formula	symmetry	theory	result	measured
rhombohedral Sb2Te2S	R-3m, #166	rev-vdW-DF2	theoretical density 5.91 g/cm³; energy above the lowest-energy combination of other phases -8 meV/atom	-
tetragonal Li4CuGa3	P-4m2, #115	r²SCAN	theoretical density 4.49 g/cm³; energy above the lowest-energy combination of other phases -13 meV/atom; cohesive energy 2.68 eV/atom; density of states at the Fermi level 0.22 per eV per atom	-
wurtzite lanthanum mononitride	P63mc, #186	r²SCAN+rVV10	theoretical density 5.86 g/cm³; energy above the lowest-energy combination of other phases 56 meV/atom; cohesive energy 6.05 eV/atom	LaN (Fm-3m): cohesive energy 289 kcal/mol (six-coordinate structure); LaN (cubic, Fm-3m): density 6.85 g/cm³ (theoretical density)
hexagonal Sc3Zr2Sb3	P63/mcm, #193	r²SCAN	theoretical density 6.19 g/cm³; energy above the lowest-energy combination of other phases -4 meV/atom; cohesive energy 4.80 eV/atom; density of states at the Fermi level 0.52 per eV per atom	-
orthorhombic Sm3CuO	Cmcm, #63	r²SCAN	theoretical density 8.14 g/cm³; energy above the lowest-energy combination of other phases 17 meV/atom; density of states at the Fermi level 0.68 per eV per atom	-
cubic Pb2MnWO6 (lead manganese tungstate)	Fm-3m, #225	r²SCAN+U	theoretical density 9.36 g/cm³; energy above the lowest-energy combination of other phases 44 meV/atom	-
Sr3Sc4O9	R3	r²SCAN	theoretical density 4.45 g/cm³; energy above the lowest-energy combination of other phases 39 meV/atom; cohesive energy 6.45 eV/atom	-
Y2MnO4(AsO4)	I-4m2	r²SCAN	theoretical density 4.61 g/cm³; energy above the lowest-energy combination of other phases 33 meV/atom; cohesive energy 5.72 eV/atom	-